| Formula | Symmetry | Functional | Result | lab value |
|---|---|---|---|---|
| LiBaBiS3 | Pnma | r2SCAN | electron density of states mass 0.90 m_e; effective density of conduction states at 300 K 2.1e+19 per cm³; distance to the next conduction band 0.00 eV; hole mass 0.48 m_e; hole density of states mass 0.76 m_e; effective density of valence states at 300 K 1.7e+19 per cm³ | - |
| HgCdBr3 | C2/m | r2SCAN+rVV10 | electron density of states mass 3.4 m_e; effective density of conduction states at 300 K 1.6e+20 per cm³; distance to the next conduction band 0.78 eV; hole mass 1.6 m_e; hole density of states mass 2.6 m_e; effective density of valence states at 300 K 1.1e+20 per cm³ | - |
| Pb<sub>4</sub>O(PO<sub>4</sub>)<sub>2</sub> | No. 14 | r2SCAN | electron density of states mass 1.1 m_e; effective density of conduction states at 300 K 2.8e+19 per cm³; distance to the next conduction band 0.00 eV; hole mass 4.0 m_e; hole density of states mass 4.8 m_e; effective density of valence states at 300 K 2.6e+20 per cm³ | - |
| ZnO | I4/m | r2SCAN | electron density of states mass 0.27 m_e; effective density of conduction states at 300 K 3.5e+18 per cm³; distance to the next conduction band 4.63 eV; hole mass 1.7 m_e; hole density of states mass 2.7 m_e; effective density of valence states at 300 K 1.1e+20 per cm³ | ZnO (wurtzite, P63mc): hole mass = 0.59 m_e (single value) |
| SrSn<sub>2</sub>S<sub>4</sub> | No. 62 | r2SCAN+rVV10 | electron density of states mass 1.9 m_e; effective density of conduction states at 300 K 6.4e+19 per cm³; distance to the next conduction band 0.00 eV; hole mass 1.8 m_e; hole density of states mass 2.8 m_e; effective density of valence states at 300 K 1.2e+20 per cm³ | - |
| FrMnSe2 | C2/c | r2SCAN+rVV10 | electron density of states mass 3.3 m_e; effective density of conduction states at 300 K 1.5e+20 per cm³; distance to the next conduction band of its spin 0.00 eV; hole mass 1.9 m_e; hole density of states mass 3.3 m_e; effective density of valence states at 300 K 1.5e+20 per cm³ | - |
| Cs2FeCuH6 | P-3m1 | r2SCAN | electron density of states mass 4.5 m_e; effective density of conduction states at 300 K 2.4e+20 per cm³; distance to the next conduction band of its spin 0.48 eV; hole mass 7.1 m_e; hole density of states mass 14 m_e; effective density of valence states at 300 K 1.3e+21 per cm³ | - |
| Na<sub>2</sub>PbHgF<sub>8</sub> | No. 10 | r2SCAN | electron density of states mass 0.87 m_e; effective density of conduction states at 300 K 2e+19 per cm³; distance to the next conduction band 1.79 eV; hole mass 4.0 m_e; hole density of states mass 8.7 m_e; effective density of valence states at 300 K 6.4e+20 per cm³ | - |
| AgNpO2(SeO3) | P21/c | r2SCAN | electron density of states mass 22 m_e; effective density of conduction states at 300 K 2.6e+21 per cm³; distance to the next conduction band of its spin 0.00 eV; hole mass 45 m_e; hole density of states mass 22 m_e; effective density of valence states at 300 K 2.6e+21 per cm³ | - |
| tetragonal BaCu<sub>2</sub>S<sub>2</sub> | - | r2SCAN | electron density of states mass 0.48 m_e; effective density of conduction states at 300 K 8.4e+18 per cm³; distance to the next conduction band 1.21 eV; hole mass 1.5 m_e; hole density of states mass 3.9 m_e; effective density of valence states at 300 K 1.9e+20 per cm³ | - |
| LiPdAlF6 | P-31c | r2SCAN | electron density of states mass 47 m_e; effective density of conduction states at 300 K 8e+21 per cm³; distance to the next conduction band of its spin 0.00 eV; hole density of states mass 48 m_e; effective density of valence states at 300 K 8.4e+21 per cm³; distance to the next valence band of its spin 0.00 eV | - |
| Cs<sub>4</sub>BeSb<sub>2</sub> | No. 166 | r2SCAN+rVV10 | electron density of states mass 0.37 m_e; effective density of conduction states at 300 K 5.6e+18 per cm³; distance to the next conduction band 0.67 eV; hole mass 1.8 m_e; hole density of states mass 3.6 m_e; effective density of valence states at 300 K 1.7e+20 per cm³ | - |
| LaAc(AsO<sub>4</sub>)<sub>2</sub> | No. 119 | r2SCAN | electron density of states mass 0.52 m_e; effective density of conduction states at 300 K 9.3e+18 per cm³; distance to the next conduction band 0.91 eV; hole mass 2.2 m_e; hole density of states mass 9.7 m_e; effective density of valence states at 300 K 7.5e+20 per cm³ | - |
| NaBi<sub>2</sub>SbO<sub>6</sub> | No. 146 | r2SCAN | electron density of states mass 3.9 m_e; effective density of conduction states at 300 K 2e+20 per cm³; distance to the next conduction band 0.60 eV; hole mass 6.7 m_e; hole density of states mass 16 m_e; effective density of valence states at 300 K 1.7e+21 per cm³ | - |
| LaCeN<sub>2</sub>I | No. 11 | r2SCAN+rVV10 | electron density of states mass 15 m_e; effective density of conduction states at 300 K 1.5e+21 per cm³; distance to the next conduction band 0.00 eV; hole mass 1.9 m_e; hole density of states mass 5.6 m_e; effective density of valence states at 300 K 3.4e+20 per cm³ | - |
| C<sub>11</sub>H<sub>11</sub>CdN<sub>3</sub>O<sub>8</sub> | No. 2 | r2SCAN+rVV10 | electron density of states mass 14 m_e; effective density of conduction states at 300 K 1.2e+21 per cm³; distance to the next conduction band 0.00 eV; hole mass 28 m_e; hole density of states mass 12 m_e; effective density of valence states at 300 K 1.1e+21 per cm³ | - |